First-principles data

Ag2GeSTe2 (Cmc21), (100) surface, 19.5 Å film by HSE06 => surface energy 0.1 J/m^2
Au8Sb, (110)-oriented film, thickness ≈ 13 Å, Ag substituted for the outermost Au by PBEsol => electronic DOS in a window of about ±0.2 eV centered on the Fermi energy 0.353 states/eV per atom
SrCaSO (I41md) by vdW-DF-C09 => ΔH_f -2.7 eV atom⁻¹
Ti2Ta5 (I4/mmm) by r2SCAN => electronic DOS in a window of about ±0.4 eV centered on the Fermi energy 1.498 states/eV per atom